Simulation summary

Within ωB97M-V//ωB97X-D3(BJ), gaseous PH2(hmds) (name: (bis(trimethylsilyl)amino)phosphine) is found to have a positive-ion energy change on relaxing from the neutral's geometry of -1.26 eV.

TiBr4 adsorbed on Al-terminated γ-TiAl(110) precovered with 8.8 CH3 per nm² (A = 1.37 nm²) was studied in r²SCAN+rVV10//rev-vdW-DF2 (remark: the same calculation in rev-vdW-DF2 missed its lab check on clean surfaces; the surface itself rearranges; the energy of spin polarization is rev-vdW-DF2's; the layer rearranges into a lower form than its reference; the search may have missed a lower arrangement of the layer; may include a further rebuilding of the surface; the layer is metastable; the slab's lower magnetic state isn't used; it binds differently on the clean surface), where its change in adsorption energy relative to the clean surface (positive = weaker binding) equals 1.89 eV.

polar orthorhombic (Pca21) HfO2 with Al on 12.5% of the cation sites and compensating vacancies on 3.12% of the O sites ((111) film at -2% biaxial strain, one quasi-random Hf28Al4O62 cell, uniform polarization reversal with oxygen crossing the cation planes, through Pbcm) was studied in r²SCAN+rVV10 (remark: not checked against measurements; a more distorted form of the stress-free polar phase is lower), where its ferroelectric switching barrier equals 146.8 meV per formula unit, its energy of the switched state relative to the initial state, with the dopant sites unchanged equals -2.9 meV per formula unit, its switched charge density along c divided by two (P_s) equals 81.8 μC/cm² and its spontaneous polarisation normal to the film surface, P_s,⊥ equals 48.8 μC/cm².

one Ta adatom on freestanding perfect 1H-MoS₂ monolayer with the in-plane lattice expanded by 2% biaxially was studied in r²SCAN+rVV10 (remark: this method missed its lab check; a lower state that displaces an atom of the sheet isn't counted), where its depth of the deepest binding site below the free-atom energy (positive if bound) equals 4.67 eV and its energy at the most stable site relative to bulk Ta equals 3.63 eV.

Within rev-vdW-DF2 on r²SCAN+rVV10 geometries, one Ar atom in amorphous MgAl2O4 (at one cell's lowest site, centred 2.61 Å from the nearest atom of the undisturbed glass, closest contact Ar to O 2.78 Å) (remark: not checked against measurements; a learned potential made the glass) is found to have a solution energy E_sol (gas-phase reference, negative = bound) of 0.64 eV.

A Si atom (bonded to 4 C at 1.81 to 1.90 Å; bonded to the added C; 5.8 Å into the 4H-SiC from the interface at the Si face (0001) of 4H-SiC) at interstitial C (charge -2; 6.6 Å into the 4H-SiC from the interface at the Si face (0001) of 4H-SiC) in a stack of SiO₂ on the basal planes of 4H-SiC was studied in r²SCAN ΔSCF on HSE06 geometries (remark: atoms' shifts narrowly missed their lab check; one small model of the interface; the frozen core made Si's shifts 12% too large in test molecules), where its Si 2p BE shift (reference: mean peak position inside defect-free 4H-SiC) equals -1.09 eV.

A Cl atom (bonded to Ta; Cl-Ta 2.32 Å; one of 4 alike) of intact adsorbed TaCl5 on SiO₂(101) (α-cristobalite, 4.9 F nm⁻²) (at a coverage of 0.61/nm²) was studied in r²SCAN+rVV10, where its height along the surface normal, measured from the adsorbate-free slab's topmost heavy atom equals 1.4 Å.

Within LAK + Landauer transport, Sc at the symmetric Σ9 (221)[1-10] tilt GB in Mo (bcc) (substituted for Mo, areal solute concentration 1.12 atoms/nm²) (remark: the same calculation in r2SCAN missed its lab check on pure metals' clean boundaries; may not be converged) is found to have an impurity-induced excess boundary resistance (resistance × area) of -0.041 fΩ m², a RA of 0.903 fΩ m², an average electron reflection coefficient of 51.0 % and a Landauer conductance per unit cross-sectional area of 0.5644 ×10¹⁵ S/m².

An N atom (in C4H12NSi; bonded to 2 C and Si, and to Hf of the surface) of the adsorbed product of the step SiH2(NEt2)2 → SiH2(NEt2)* + NEt2* on HfO₂(-111) (monoclinic, clean surface) (at a coverage of 0.76/nm²) was studied in r²SCAN on r²SCAN+rVV10 geometries (remark: the product may have lower forms), where its atoms-in-molecules (AIM) charge on N in the ground state equals -1.51 e, its Bader charge of N with the core hole (hole charge included) equals -1.32 e and its adsorbate Bader electron gain in the core-hole state (overstates charge transfer) equals 0.18.

Within transition-state theory on RPBE//r²SCAN+rVV10, the reaction GeH4(g) → GeH3* + H* (dissociative adsorption; GeH3 goes to the Ga atom and H to the As atom) at two bonded surface atoms (bare Ga and bare As) on clean (110) surface of GaAs (surface supercell of 1.35 nm²) (remark: r2SCAN+rVV10 missed its lab check on barriers) is found to have a log₁₀ of the rate of crossing the barrier from the gas, per free site, in s⁻¹, at p = 1 Torr and T = 400 °C of -6.5, a log₁₀ of the rate of crossing the barrier from the gas, per free site, in s⁻¹, at p = 1 Torr and T = 550 °C of -4.6 and a log₁₀ of the rate of crossing the barrier from the gas, per free site, in s⁻¹, at p = 1 Torr and T = 700 °C of -3.2.

Within r2SCAN, an In atom (bonded to 4 O; to 5 O without the defect; 3.95 Å from the defect) at an O vacancy holding two H (charge +2; as one H on metal and a hydroxyl; the missing O was bonded to 3 Ga; nearest metals Ga at 1.5 Å, Zn at 2.9 Å, Ga at 3.0 Å, Ga at 3.0 Å and Ga at 3.0 Å) in a-InGaZnO (In:Ga:Zn = 1:4:1) (remark: such values missed their lab check, which had only other elements; a learned potential made the glass; includes a lasting rearrangement of the glass) is found to have a ¹¹⁵In quadrupole coupling C_Q (eQV_zz/h) of 371 MHz and an asymmetry η_Q of the quadrupole coupling tensor of 0.76.

The band of the scissor of NH2 bonded to Hf and Si (one mode per cell) at the reacting site before the step N-Hf(NH2)(NMe2)2* + NH3 → N-Hf(NH2)2(NMe2)* + HNMe2 (earlier: Hf(NMe2)4 binds at N-H and loses NMe2 as HNMe2, then NH3 replaces the grafted group's NMe2 with NH2, releasing HNMe2) on NH₂/NH-terminated β-Si₃N₄(0001) (6.0 NH₂ nm⁻², 6.0 NH nm⁻²) (simulation cell of 1.5 nm²) was studied in PBEsol (remark: such values missed their lab check in r2SCAN+rVV10), where its harmonic wavenumber equals 1509 cm-1.

A free-standing 1.02 nm diameter [010] nanowire of TiSi (titanium monosilicide) [No. 62] (wire stoichiometry Ti₁₀Si₁₀, 20 atoms in the 1D unit cell) was studied in r2SCAN (remark: magnetic here, unlike the bulk, perhaps spuriously), where its average bond length change upon relaxation from the ideal cut equals -0.4 % and its largest center-to-center distance between atoms across the nanowire equals 9.1 Å.

Within LDA, anatase TiO₂:V,Li (3 V and 1 Li at Ti sites, 16-formula-unit cell) (relaxed to zero stress, lowest-energy configuration sampled, SG P1, axes as in ideal anatase, a ≤ b) (remark: the same calculation in r2SCAN+rVV10 missed its lab check; the cell is polar, so this may be a frozen ferroelectric's response) is found to have a soft phonon frequency for polarization along a of 65 cm-1, a soft-mode frequency along the b axis of 69 cm-1, a wavenumber of the soft transverse optical phonon polarised along c of 350 cm-1, a ratio of the soft-mode dielectric strength to the ionic permittivity along a of 0.22, a soft-mode fraction of the ionic dielectric constant along b of 0.19 and a fractional soft-mode contribution to ε_ion along c of 0.28.

An O atom (neighbours Ga at 1.81 Å (which has 4 O), Ga at 1.92 Å (5 O), Zn at 1.94 Å (4 O)) in amorphous Ga-Zn mixed oxide with a molar Ga-to-Zn ratio of 1:1 (pristine, quenched model 3, 1 eV broadening, energies calibrated against the measured ZnO peak) was studied in r²SCAN with a full core hole (remark: such values missed their lab check; a learned potential made the glass), where its O K-edge absorption onset at a cross section of 0.25 Mb equals 532.32 eV, its normalized first moment of the O K-edge XAS spectrum over 528–548 eV equals 538.76 eV, its O K-edge XANES peak energy (peak 1 of 3) equals 534.9 eV, its photon energy of O K-edge absorption peak 2 of 3 equals 536.7 eV and its O K-edge XANES peak position (peak 3 of 3) equals 539.1 eV.

The reaction Ga(CH3)3(g) + NH2* → NH(Ga(CH3)2)* + CH4(g) (exchange with a surface group; the two bonds swap partners) at a surface Al atom on otherwise unpassivated AlN(10-10) surface (H on an adjacent N, 1.23 nm² surface cell) was studied in ωB97M-V//r²SCAN+rVV10 (remark: not checked against measurements; the reference surface relaxed to a lower form; the surface rearranged as it relaxed), where its energy of adsorption before reaction, with negative values for bound states equals -1.84 eV.

Within PBEsol, Co diffusion in the Σ9 symmetric tilt grain boundary of fcc Cu with (114) boundary plane and [1-10] tilt axis (remark: the same calculation in r2SCAN missed its lab check) is found to have an E_m(Co_Cu–V_Cu) along [1-10] of 0.63 eV, an E_m(Co_Cu–V_Cu) along [22-1] of 0.71 eV, a migration energy of the Co interstitial or interstitialcy along [1-10] of 0.55 eV and a migration energy of the Co interstitial or interstitialcy along [22-1] of 0.66 eV.

Within HSE06 on r²SCAN geometries, a Zn atom (bonded to 4 O at 1.91 to 2.03 Å) in amorphous Ga-Zn mixed oxide with a molar Ga-to-Zn ratio of 5:1 (defect-free quenched configuration #3) (remark: such values missed their lab check; a learned potential made the glass) is found to have a ⁶⁷Zn quadrupole coupling constant (C_Q) of -17.3 MHz.

Within rev-vdW-DF2 on r²SCAN+rVV10 geometries, the reaction Si-N + HCl → Si-Cl + H-N of one molecule with one Si-N bond in hydrogenated amorphous silicon carbonitride (a-SiCN:H, 21 at.% H, Si₄₆N₃₂C₂₆H₂₈ cell) (at one 1.71 Å bond picked for a low transition state and as typical, with the attacked Si bonded to 1 H and 3 N, and the leaving N to 1 H and 2 Si at angles of 92° and 131° to the bond) (remark: barely checked against measurements; the glass is a bond-switching model; this glass's gap and easiest reactions may be those of defects; probably about 0.2 eV too low, to judge by coupled cluster on molecules; the highest of 2 saddles; the attacked bond doesn't fully break) is found to have a transition-state energy relative to the gas-phase molecule and pristine glass of -0.39 eV and an E_TS − E(lowest state of the molecule beside the bond) of 0.20 eV.

The 105 O atoms in a-InGaZnO (In:Ga:Zn = 10:1:1) (defect-free quenched configuration #5) was studied in r2SCAN (remark: not checked against measurements; a learned potential made the glass), where its initial-state ΔBE(O 1s), avg. of the 12 atoms bonded to 2 In + 1 Ga vs. avg. of all O equals 0.03 eV, its mean initial-state O 1s BE shift from the all-site mean for the 3 sites with 2 In, 1 Ga and 1 Zn nearest neighbours equals 0.32 eV, its initial-state ΔBE(O 1s), avg. of the 3 atoms bonded to 2 In + 1 Zn vs. avg. of all O equals -0.47 eV, its mean initial-state ΔE_B(O 1s) for the 24 sites with O–In coordination number 3 (zero at the mean of all O sites) equals -0.30 eV, its initial-state ΔBE(O 1s), avg. of the 9 atoms bonded to 3 In + 1 Ga vs. avg. of all O equals 0.32 eV and its initial-state ΔBE(O 1s), avg. of the 15 atoms bonded to 3 In + 1 Zn vs. avg. of all O equals 0.06 eV.

The (N_O–Zn_Ga) defect complex in monoclinic gallium oxide (charge 0, on the O site with 3 Ga at 1.84 to 1.94 Å and the Ga site with 4 O at 1.84 to 1.87 Å, atom: N with 1 O at 1.57 Å, 2 Ga at 1.93 to 2.00 Å and 1 Zn at 2.00 Å, part of the defect) was studied in r2SCAN, where its QTAIM atomic charge of N in the ground state equals -0.87 e.

Within harmonic transition-state theory on rev-vdW-DF2, the elementary step SiH₃Cl* → SiH₃* + Cl* on the Si termination of NbSi₂(10-12) at 6.5 nm⁻² Br precoverage (A = 1.53 nm²) (remark: this method missed its lab check on clean surfaces' barriers; the surface itself rearranges; only an estimate, as no saddle converged) is found to have a log10(k_f/s⁻¹) at 200 °C of 1.2, a log10(k_f/s⁻¹) at 300 °C of 2.8, a log10(k_f/s⁻¹) at 400 °C of 3.9, a common logarithm of the rate constant of the back reaction in s⁻¹ per site, at 300 °C and unit coverages of 4.8 and a log10 of the reactive sticking coefficient at 300 °C, neglecting site blocking by the layer of -10.3.

Ge on Y's site next to interstitial H in cubic Y2O3 [Ia-3] (charge +1, spin 1/2, on the Y site with 6 O at a mean 2.28 Å, about C1 symmetry, nucleus: O with 1 Ge at 1.81 Å and 3 Y at 2.33 to 2.53 Å, 1.81 Å from the atom with the most spin) was studied in HSE06 (remark: this charge is never the stable one), where its ¹⁷O principal hyperfine coupling constant (smallest in magnitude) equals -19.9 MHz, its principal component of A(¹⁷O) with the second-largest magnitude equals -20.1 MHz, its ¹⁷O A-tensor eigenvalue of largest magnitude equals -53.3 MHz and its core correction A_1c to the ¹⁷O Fermi-contact hyperfine coupling equals 8.43 MHz.

Within LAK on r²SCAN geometries, an O atom (bonded to 2 Ga and 1 Zn; 3.65 Å from the defect) at interstitial H (charge -1; as a hydroxyl; nearest metals Ga at 2.5 Å, Zn at 2.7 Å, Ga at 2.8 Å, Zn at 2.9 Å and In at 2.9 Å) in a-InGaZnO (In:Ga:Zn = 1:3:6) (remark: such values missed their lab check; a learned potential made the glass; metals trap two of the electrons, and in HSE06 such forms are almost never as stable as charge +1; includes a lasting rearrangement of the glass) is found to have an oxygen-17 quadrupolar coupling C_Q of 4.38 MHz.

Within r²SCAN+rVV10, lithium and silicon co-doped AlN, rocksalt phase, at 4.17% and 8.33% of the cation sites, respectively (no applied stress, one SQS realization with cell contents Al₄₂Si₄Li₂N₄₈) is found to have a volume per cation of 16.32 Å3.

Within LAK on r²SCAN geometries, GaP (space group F-43m) doped with C to 1.5×10²¹ cm⁻³ (6.25% substitution of Ga) (periodic dopants in the neutral charge state, lattice vectors of the r2SCAN-relaxed undoped host, spin-orbit effects omitted) (remark: not checked against measurements) is found to have a VBM shift upon doping, with host-core alignment of -0.052 eV, a spectral weight P_Km(k) of the valence band edge state of 92 %, a percentage contribution of carbon to the valence band maximum (VBM) of 0.9 % and a VBM spin splitting (minority − majority) of 0.027 eV.

Si₂Cl₆* on Si-terminated CoSi₂(111) precovered by CO* at 3.6 nm⁻² (A = 1.12 nm²) was studied in rev-vdW-DF2 (remark: this method missed its lab check on clean surfaces), where its adsorption energy (negative values indicate binding) equals -0.61 eV and its change in adsorption energy relative to the clean surface (positive = weaker binding) equals -0.12 eV.

an interstitial O atom near the interface of a SiO₂ layer on Si(111) (interface 1, 6.2 Å deep in a-SiO₂, charge 0 with 2 Si neighbours, charge -2 with 2 Si neighbours, Fermi energy at the silicon valence-band top, O₂-molecule reservoir) was studied in r2SCAN (remark: one site in one model; includes a wider rearrangement of the stack; not converged with the cell's size; its depth differs with its charge; not checked against measurements), where its E_form(q = -2) equals 1.47 eV.

cation-codoped polar orthorhombic ZrO₂ containing Ge (3.12% of cation sites) and Sn (3.12% of cation sites) (no applied stress, one SQS realization with cell contents Zr₃₀GeSnO₆₄) was studied in r2SCAN (remark: not checked against measurements), where its Hill average of the bulk modulus, K_H equals 180 GPa and its arithmetic mean of the Voigt and Reuss shear moduli equals 95 GPa.

Within r²SCAN+rVV10, the reaction Al-O + HBr → Al-Br + H-O of one molecule with one Al-O bond in non-crystalline Al₃O₃N (at one 1.76 Å bond picked as typical, with the attacked Al bonded to 2 O and 2 N, and the leaving O to 3 Al at angles of 93° and 137° to the bond, with the molecule beside it, before it reacts) (remark: a learned potential made the glass; other bonds change too) is found to have an attacked-Al Bader charge of 2.44 e, a Bader charge of the leaving oxygen of -1.67 e, a partial charge (Bader) on the molecule's Br of -0.20 e and an atoms-in-molecules (AIM) net charge of the transferred hydrogen of 0.10 e.

Within r²SCAN on HSE06 geometries, the point defect Ge_La in hexagonal lanthanum oxide [No. 164] (charge 0, spin 1/2, about C3v symmetry, nucleus: La with 7 O at 2.35 to 2.67 Å, 3.48 Å from the atom with the most spin, mean of 3 alike) (remark: this charge is never the stable one) is found to have a spin density integrated over the atom's Voronoi cell of 0.006 electrons.

Within r²SCAN+rVV10//rev-vdW-DF2, the reaction Al(N(CH3)2)I* → AlI* + N(CH3)2* on Al/Cu-terminated η2-CuAl(001) (axes b < c < a) (remark: this method puts whole depositions too far uphill) is found to have a ΔE of reaction with adsorbates at infinite separation of 0.75 eV.